Calculated properties

- rhombohedral Cu₃Co (#166): LDA density of states N(E) averaged over approximately EF ± 0.2 eV 0.812 states/eV per atom, average vF 3.288 10⁵ m/s, near-EF spin polarization -53.02 %, maximum spin magnetic moment on a single atom 1.362 μB
- orthorhombic Ta₂Co₃Al (#65): r²SCAN density of states N(E) averaged over approximately EF ± 0.2 eV 0.857 states/eV per atom
- hexagonal VCrIr₃Mn₃ (#187), +2% uniaxial strain along [11-20], other dimensions held: r²SCAN (remark: doubtful: the cells may be in different spin or electronic states, so their differences needn't come from the stated change) density of states N(E) averaged over approximately EF ± 0.2 eV 0.895 states/eV per atom, strain energy -230.9 meV per atom, uniaxial tensile stress (negative in compression) -18.09 GPa
- tetragonal Ba₂GaO₄ (#139): r²SCAN (remark: doubtful: two programs disagree under PBEsol) density of states N(E) averaged over approximately EF ± 0.2 eV 1.263 states/eV per atom